Simulation summary

Ta substituting for Si at the 30° Shockley partial in Si [Fd3̄m, #227] (Burgers vector 1/6⟨112⟩, line along ⟨110⟩, glide plane (111), core structure: glide set, with its core atoms paired along the line, one defect per 15.4 Å of line) was studied in DFT (r2SCAN), where its dNN(Ta), bulk, q = 0 equals 2.50 Å, its Löwdin charge of Ta in the bulk, charge state 0 equals 0.65 e, its Hirshfeld magnetic moment of Ta in the bulk in charge state 0 equals 0.65 μB and its relaxation volume in the bulk, charge state 0 equals 9.9 Å3.